First-principles data

indium gallium phosphide (InGa₆P₇) in R3m, P = 2 GPa; DFT (PBEsol) (remark: doubtful); static dielectric constant κ: 12.6
InGa3Al4As8 in R3m; HISS; calculated Eg (direct): 1.819 eV; mh* (harmonic average over directions): 0.303 m₀
Ti₃Zn₂Ga intermetallic in P4/mmm, ε_biax = -1.5% in the (001) plane; HSE06 hybrid DFT; volume per atom: 15.2 Å^3/atom
indium germanide (InGe₂) in C2/m; DFT (PBEsol); E_form: 0.18 eV per atom
As₄Cd₂GeSi in I-4, P = 3 GPa; SG4 (remark: without LO-TO splitting); ω_max(Γ): 399 cm-1
AlClS in R3m; r²SCAN+D3(BJ) (remark: without LO-TO splitting); ω_max(Γ): 587 cm-1
lithium indium telluride (LiInTe₂) in P-3m1; MACE-MPA-0 (machine-learned potential); bulk modulus: 31 GPa
Br₄ClIZr₂ in Pm; sX-LDA; calculated band gap: 0.51 eV
CuKNa₄O₂Se in P4/mmm, +3% [001] uniaxial strain; MACE-MPA-0+D3(BJ) (machine-learned potential); strain energy Es: 3.523 meV/atom; uniaxial stress (+ tensile, − compressive): 1.703 GPa
barium magnesium selenide (BaMgSe₂) in Cmcm; evGW0@r²SCAN; calculated band gap: 3.28 eV
Ba₂LaO₆Sb in Fm-3m; HSE06 hybrid DFT (remark: without LO-TO splitting); ω_max(Γ): 765 cm-1
ZrPt₈ intermetallic in I4/mmm; DFT (PBEsol); volume per atom: 15.4 Å^3/atom
Ag7In in Fm-3m; r2SCAN meta-GGA; volume per atom: 17.8 Å^3/atom
AgHg₂Cu₃ intermetallic in P-3m1; PET-OMat-S (machine-learned potential); E_form: 0.15 eV per atom
MgGa2GeN4 in I-42m, on the lattice of MgAl2GeN4; HSE06 hybrid DFT; calculated Eg (direct): 3.829 eV
VZn₂Al intermetallic in P4/mmm; r2SCAN meta-GGA; E_form: -0.19 eV per atom
sodium lanthanum bismuth selenide (Na₂LaBiSe₄) in P2/m; DFT (PBEsol); wavenumber of the lowest-lying optical phonon at the Brillouin zone centre (negative if imaginary): 47.01 cm-1; ⟨ε∞⟩: 7.853; orientationally averaged refractive index in the long-wavelength limit: 2.802
magnesium nickel nitride (Mg₂NiN₂) in Fmmm; SevenNet-l3i5 (machine-learned potential); bulk modulus: 102 GPa
zirconium titanium selenide (ZrTi₂Se₆) in R-3, ε_biax = +4.5% in the (0001) plane; GFN1-xTB (tight binding) (remark: doubtful: it relaxed to a cell whose proportions differ from the given one's by over 8%); wavenumber of the lowest-lying optical phonon at the Brillouin zone centre (negative if imaginary): 68.79 cm-1
Br₆CsI in R-3m; DFT (PBEsol); second-order elastic constant C13: 6.05 GPa; second-order elastic constant C33: 29.08 GPa; second-order elastic constant C44: 3.43 GPa; νH: 0.308; polycrystalline longitudinal elastic wave velocity vl: 1.920 km s⁻¹; polycrystalline shear wave velocity: 1.012 km s⁻¹
β-As₂Co₂O₇, P = 10 GPa; HISS (remark: without LO-TO splitting); ω_max(Γ): 1130 cm-1
Al₄AsNP₂ in Pm; r²SCAN+rVV10; volume per atom: 17.9 Å^3/atom
As₃Ga₇P₃Sb in R3m, +2.4% [0001] uniaxial strain; GFN1-xTB (tight binding); strain energy Es: 4.371 meV/atom; uniaxial stress (+ tensile, − compressive): 2.427 GPa
LiAgPtSn intermetallic in F-43m; DFT (PBEsol) (remark: without LO-TO splitting); ω_max(Γ): 329 cm-1